First-principles data

Within DFT-r2SCAN, a dilute Ta impurity in Mn$_2$Nb Laves phase (remark: it replaces Nb; with a chemical potential of -0.17 eV for the replaced atom) is found to have an E$_{sol}$ relative to the pure solute element of -0.27 eV.
Within DFT-r2SCAN, a dilute Cu impurity in Ga$_4$Mn (Im$\bar{3}$m) (remark: it replaces Ga; with a chemical potential of -0.08 eV for the replaced atom) is found to have an E$_{sol}$ relative to the pure solute element of 0.52 eV.
A dilute Pt impurity in delta-AuSn (P6$_3$/mmc) was studied in DFT-r2SCAN (remark: it replaces Au; with a chemical potential of -0.21 eV for the replaced atom), where its E$_{sol}$ relative to the pure solute element equals -1.10 eV.
A dilute Mo impurity in AlCTi$_2$ MAX phase (P6$_3$/mmc) was studied in DFT-r2SCAN (remark: it replaces Ti; with a chemical potential of -0.66 eV for the replaced atom), where its E$_{sol}$ relative to the pure solute element equals 0.08 eV.
A dilute Ga impurity in MnScSi$_2$ (Pbam) was studied in DFT-r2SCAN (remark: it replaces Si; with a chemical potential of -0.14 eV for the replaced atom), where its E$_{sol}$ relative to the pure solute element equals 0.02 eV.
Dilute substitutional boron on the silicon site (B$_{\mathrm{Si}}$) in IrLaSi (P2$_1$3) was studied in DFT-r2SCAN (remark: with a chemical potential of -1.7 eV for the replaced atom), where its E$_{sol}$ relative to the pure solute element equals -0.35 eV.
Within DFT-r2SCAN, a dilute Y solute in Zr2Fe3Si (P63/mmc) (remark: it replaces Zr; with a chemical potential of -0.58 eV for the replaced atom) is found to have an E$_{sol}$ relative to the pure solute element of 0.36 eV.
A dilute S impurity in antiperovskite Mn$_3$NSn (Pm$\bar{3}$m) was studied in DFT-r2SCAN (remark: it replaces N; with a chemical potential of -1.43 eV for the replaced atom), where its E$_{sol}$ relative to the pure solute element equals -0.50 eV.